Computed values

With optPBE-vdW, we obtain for the (0001) surface of Co [P6/mmm] (8.8 Å film) a DOS near E_F (about ±0.2 eV) of 1.164 states/eV per atom, a spin polarization around the Fermi energy of -74.14 % and a maximum local spin moment of 1.726 Bohr magnetons.

With WC, we obtain for the (110) surface of Zr3Ti2Ag [P4/mmm] (8.7 Å film) a DOS near E_F (about ±0.2 eV) of 1.542 states/eV per atom.

Calculations on TiCo₂P₂(112̄0) [P3̄m1, No. 164] (3.6 Å thick layer) with PBEsol yield a DOS near E_F (about ±0.2 eV) of 1.176 states/eV per atom, a spin polarization around the Fermi energy of -19.87 % and a maximum local spin moment of 0.661 Bohr magnetons.

Calculations on a (100)-oriented slab of CaCo₂Si₂ (~10 Å thick, outermost Co replaced by Ni) with LDA yield a DOS near E_F (about ±0.2 eV) of 0.623 states/eV per atom.

With r2SCAN, we obtain for La₃Cu₂(1 0 1) [I4/mmm, No. 139] (3.6 Å thick layer) a DOS near E_F (about ±0.2 eV) of 1.608 states/eV per atom.

Calculations on ordered Sn₀.₂₅Ge₀.₇₅ [Cmcm, No. 63] with r2SCAN+SOC yield a DOS near E_F (about ±0.2 eV) of 0.020 states/eV per atom.

With r2SCAN+rVV10, we obtain for the (100) surface of ZrNi2Cu [I4/mmm] (7.6 Å film) a DOS near E_F (about ±0.2 eV) of 0.824 states/eV per atom.

Calculations on the (0001) surface of Ta2Mo3 [R-3m] (13.9 Å film) with PBEsol yield a DOS near E_F (about ±0.2 eV) of 0.802 states/eV per atom.

With HSE06, we obtain for IrZn₈(1 0 0) [I4/mmm, No. 139] (8.1 Å thick layer) a DOS near E_F (about ±0.2 eV) of 0.263 states/eV per atom.

With BEEF-vdW, we obtain for a (101) film of Ru2PtAl3 (about 11 Å thick ({310} on the underlying cubic axes), with Ge for the outermost Al) a DOS near E_F (about ±0.2 eV) of 0.579 states/eV per atom.

Calculations on FeCo₄(1 0 1) [I4/m, No. 87] (7.6 Å thick layer) with HSE06 yield a DOS near E_F (about ±0.2 eV) of 0.266 states/eV per atom, a spin polarization around the Fermi energy of 2.18 % and a maximum local spin moment of 3.348 Bohr magnetons.

Calculations on MoNi2 [Cmcm] with PBEsol yield a DOS near E_F (about ±0.2 eV) of 0.563 states/eV per atom, a Hill-averaged shear modulus G_H of 95.93 GPa, an aggregate Young's modulus Y (VRH) of 256.4 GPa, a VRH Poisson's ratio of 0.337, a polycrystalline longitudinal elastic wave velocity v_l of 6.258 km/s and an isotropic aggregate V_S of 3.106 km/s.

With PBEsol, we obtain for HfCoSi(1 0 0) [P4/nmm, No. 129] (7.4 Å thick layer) a DOS near E_F (about ±0.2 eV) of 0.732 states/eV per atom.

With r2SCAN, we obtain for MgPtPdGe(1 1 0) [F4̄3m, No. 216] (8.8 Å thick layer) a DOS near E_F (about ±0.2 eV) of 0.422 states/eV per atom.

Calculations on Zr₂NbAg(1 1 0) [P4/mmm, No. 123] (4.8 Å thick layer) with HSE06 yield a DOS near E_F (about ±0.2 eV) of 0.960 states/eV per atom.

With PBEsol, we obtain for the (110) surface of Mg4La2PtAg [Amm2] (5.8 Å film) a DOS near E_F (about ±0.2 eV) of 0.835 states/eV per atom.

Calculations on the (001) surface of AgCuSb [P4/nmm] (12.6 Å film) with r2SCAN (remark: doubtful) yield a DOS near E_F (about ±0.2 eV) of 0.447 states/eV per atom.

Calculations on Hf₂ZrTiN₂(0 1 0) [Amm2, No. 38] (3.7 Å thick layer) with MS-PBEl yield a DOS near E_F (about ±0.2 eV) of 0.857 states/eV per atom.

Calculations on the (100) surface of Hf2TaNbO8 [Cmm2] (10.2 Å film) with HSE06 (remark: doubtful: a label or description may not fit the structure that was computed) yield a DOS near E_F (about ±0.2 eV) of 0.183 states/eV per atom.

With r2SCAN, we obtain for a (101̄0)-oriented slab of Mn₃Cu₄Ge₂ (thickness ≈ 12 Å, indices referred to the ordered cell, Ni substituted for the outermost Cu) a DOS near E_F (about ±0.2 eV) of 0.464 states/eV per atom, a spin polarization around the Fermi energy of -30.18 % and a maximum local spin moment of 4.012 Bohr magnetons.

Calculations on Zn₂Al₇ [P3̄1m, No. 162] with r2SCAN+D3(BJ) yield a DOS near E_F (about ±0.2 eV) of 0.323 states/eV per atom.

With PBEsol, we obtain for LaIrSbO₆(112̄0) [P312, No. 149] (7.9 Å thick layer) a DOS near E_F (about ±0.2 eV) of 0.262 states/eV per atom, a spin polarization around the Fermi energy of -56.62 % and a maximum local spin moment of 0.490 Bohr magnetons.

Calculations on V₃W₃Cr₂(0 1 0) [Immm, No. 71] (8.5 Å thick layer) with PBEsol (remark: doubtful) yield a DOS near E_F (about ±0.2 eV) of 0.833 states/eV per atom.

Calculations on MgZr₂N(112̄0) [R3m, No. 160] (9.8 Å thick layer) with PBEsol yield a DOS near E_F (about ±0.2 eV) of 0.795 states/eV per atom.